Computed values

Compound, Case, Theory, Remark, Nearest-neighbor distance of Ba [Å]
an extra Ba atom in hydrogenated amorphous silicon carbonitride (SiCN:H) with 39% H, "charge +2, mean over cells' lowest sites", r2SCAN, this method missed its lab check; the glass is a bond-switching model, 2.60
an extra Ba atom in hydrogenated amorphous silicon nitride (SiN:H) with 20% H, "charge +2, mean over cells' lowest sites", r2SCAN, this method missed its lab check; the glass is a bond-switching model; the guest binds to a flaw of the glass in some cells, 2.65
extra barium atom in fluorosilicate glass (SiOF) with F content of 7%, "charge +1, mean over cells' lowest sites", r2SCAN, this method missed its lab check; the glass is a bond-switching model, 2.76